DFT results

compound, space group, theory, remark, highest phonon wavenumber at q = 0 (without LO–TO splitting) [cm^-1]
HfNbTiN3, "P3m1, no. 156", PET-OMat-S (machine-learned potential), without LO-TO splitting, 538